DFT (PBEsol) gives CuInSbSe4 in Imma a lowest optical phonon frequency at Γ (imaginary shown as negative) of 28.71 cm⁻¹.

r2SCAN meta-GGA predicts that Ge3O8Sr5 in I4mm has an electron effective mass of 0.42 m_e.

r2SCAN+rVV10 gives H8N2S2Si4 in C2/c a hole eff. mass (directional harmonic avg.) of 4.712 m_e.

DFT (PBEsol) gives Au7Mo in P-6m2 (remark: without LO-TO splitting) a highest-frequency Γ mode without LO–TO splitting of 182 cm⁻¹.

HSE06+D3(BJ) predicts that C10H10F6IN2P in C2/m (remark: doubtful) has a hole eff. mass (directional harmonic avg.) of 1.595 m_e.

r2SCAN meta-GGA gives Co3Cu2Ni in P4mm an average DOS within approximately ±0.2 eV of the Fermi level of 0.649 states/eV per atom, a degree of spin polarisation around EF of -57.84 % and a largest atomic spin magnetic moment of 1.930 μB.

r2SCAN+rVV10 gives Rh5CuAl6 in Cmmm an average DOS within approximately ±0.4 eV of the Fermi level of 0.358 states/eV per atom.

r2SCAN meta-GGA predicts that CdLi2Si in Fm-3m has an average DOS within approximately ±0.2 eV of the Fermi level of 0.323 states/eV per atom, a ⟨vF⟩ of 8.092 10⁵ m/s, a VRH shear modulus G of 17.56 GPa, a polycrystalline Young's modulus (Hill) of 46.61 GPa, a C11 of 46.44 GPa and a C12 of 44.07 GPa.